First-principles data

compound, space group, theory, net moment [μB per atom]
LaGe, Cmcm, r2SCAN meta-GGA, 0.00
hexagonal TaAuS2, P-6m2, r2SCAN meta-GGA, 0.00